According to DFT (r2SCAN), interstitial H at the Σ3 (111)[1-10] symmetric tilt grain boundary in bcc Mo (one H atom per 0.17 nm² of boundary, pulled along its normal at 0 K with the lateral lattice held, 30-site bicrystal 4.5 Å across at its narrowest with boundaries 14 Å apart, strain counted from the clean bicrystal's length, tension positive) has a normal stress under 16.5% tensile strain of 32.8 GPa.